Computed values

MgPd7Se2 (I4/mmm) was studied in r²SCAN, where its interband ε2 (3 eV) equals 11 and its interband ε2 (5 eV) equals 4.8.

Pd3Cu (Imm2) was studied in r²SCAN, where its resistivity times mean free path along worst axis equals 10.2 ×10⁻¹⁶ Ω m² and its spin polarisation of current equals 11 %.